Computed values

Crystal  Space group  Case  Functional  Remark  Result
amorphous SiO2 with 4.1 OH per nm²  -  etch step (*O)3Si(OH) + HF(g) + MeOH(g) → (*O)3SiF + CH3OH(g) + H2O(g) (HF replacing OH, with MeOH as the proton's relay), at a site where one Si atom starts bonded to O at 1.59, O at 1.61, O at 1.64, O at 1.65 Å, 1.45 nm² cell  HSE06-D3(BJ)//r2SCAN+rVV10  r2SCAN+rVV10 missed its lab check on barriers; a better way to the gas may need less; one patch of a glass that a learned potential made; one site of one small amorphous model; the surface is metastable, as it has a lower form  overall barrier (largest rise from any state to a later one, desorption included) 1.38 eV
dissociative electron attachment to gas-phase Si(NCO)4 forming NCO⁻ and Si(NCO)3  -  -  PBE0-D3(BJ)//ωB97X-D3(BJ)  not checked against measurements  thermochemical threshold energy at 0 K 1.77 eV
beta-gallium sesquioxide  -  vacant Ga site (Va_{Ga}), on Ga bonded to 4 O at 1.84 Å on average, magnetization 1 μB per cell at charge -2 and 0 μB per cell at charge -3, not the lowest-energy form at charge -2  r²SCAN  one charge is never the lowest (negative U); the host also self-traps holes; such energies were too low in their lab check  vertical emission energy if radiative (hole capture at charge -3) 0.68 eV; vertical photoionization energy (hole release from charge -2) 2.07 eV
polar orthorhombic (Pca21) HfO2 with Be on 3.12% of the cation sites and compensating vacancies on 1.56% of the O sites  -  (111) film at +2% biaxial strain, one quasi-random Hf31BeO63 cell, single domain, axis 1 the long one and 3 along the polarization as counted from fluorite  LDA  not checked against measurements  elastic constant C11 335 GPa; elastic constant C22 376 GPa; elastic constant C33 370 GPa; elastic constant C23 116 GPa; elastic constant C13 99 GPa; elastic constant C12 123 GPa
W  Im-3m  in biaxial tension in (110), equal strains in the plane, free along its normal  r²SCAN  past the first instability in r2SCAN  mean in-plane true stress (at 10% biaxial strain) 30.2 GPa; mean in-plane true stress (at 12% biaxial strain) 29.9 GPa; mean in-plane true stress (at 14% biaxial strain) 27.2 GPa
hydroxylated MgO(111), with 13.1 bridging OH per nm²  -  reaction OH* + MeSO3H → O3SMe* + H2O (surface group's replacement), 0.91 nm² cell  RPBE//r2SCAN+rVV10  not checked against measurements  reaction energy (from the separated reactants to the separated products) -0.45 eV; reaction energy (from the separated reactants to the adsorbed products, before desorption) -0.66 eV; desorption energy of the gaseous product 0.21 eV
MoSi2-type Ti2Zn  -  -  PBEsol + Boltzmann transport with electron-phonon scattering  the same calculation in r2SCAN missed its lab check  phonon-limited resistivity at 295 K (along a) 46.9 μΩ cm; phonon-limited resistivity at 295 K (along c) 49.6 μΩ cm; phonon-limited resistivity at 295 K (from the conductivity's mean over directions) 47.8 μΩ cm; electron mean free path at 295 K, as ρλ over the phonon-limited resistivity 2.05 nm
Si(100)-(2×1), with one F on each dimer atom  -  etch step (*O)(*Si)(*SiF)SiF + HF(g) → (*O)(*SiF)SiF2 + *SiH (HF breaking the Si-Si back bond; O inserted in one of its back bonds), 1.18 nm² cell  HSE06-D3(BJ)//r2SCAN+rVV10 with a ωB97M-V cluster correction  r2SCAN+rVV10 missed its lab check on barriers  activation barrier (from the adsorbed state) 1.65 eV; transition-state energy (relative to the separated reactants) 1.26 eV; reverse barrier 2.73 eV